DFT results

La2Zn2Cu in C2/m, monoclinic by r2SCAN meta-GGA -> average distance from the Zn site to the atoms in its nearest-neighbour shell 3.042 angstrom